DFT results

Calculations on Cd2SiO4 (No. 55) with DFT (PBEsol) yield a θ_D from the mean sound velocity of 442.7 K.
Calculations on Ni2HfY (No. 123) with SOGGA yield a θ_D from the mean sound velocity of 272.6 K.
Calculations on B4P3Sb (No. 38) with SevenNet-l3i5 (machine-learned potential) yield a θ_D from the mean sound velocity of 673.7 K.
Calculations on In3B2As4Sb (No. 8) with PET-MAD-S 1.6 (machine-learned potential) yield a θ_D from the mean sound velocity of 307.2 K.
Calculations on TiMnPtZn (I-4m2) with MACE-MPA-0 (machine-learned potential) (remark: doubtful) yield a θ_D from the mean sound velocity of 269.8 K.
With r2SCAN meta-GGA, we obtain for NiErSb (No. 216) (on the lattice of ErNiBi) a θ_D from the mean sound velocity of 285.2 K.
With DFT (PBEsol), we obtain for BiAg3Rb2KSb (No. 160) a θ_D from the mean sound velocity of 123.4 K.
Calculations on V2HfN2 (No. 71) (on the lattice of HfTi2N2) with DFT (PBEsol) yield a θ_D from the mean sound velocity of 482.8 K.
With DFT (PBEsol), we obtain for Mg3BeS4 (No. 121) (on the lattice of BeCd3S4) a θ_D from the mean sound velocity of 422.2 K.
Calculations on Yb2O2Se (No. 164) (at 3 GPa) with DFT (PBEsol) yield a θ_D from the mean sound velocity of 375.1 K.
With r2SCAN meta-GGA, we obtain for InPd6Gd2 (No. 164) a θ_D from the mean sound velocity of 191.7 K.
Calculations on RbIBr6 (No. 166) with DFT (PBEsol) yield a θ_D from the mean sound velocity of 116.9 K.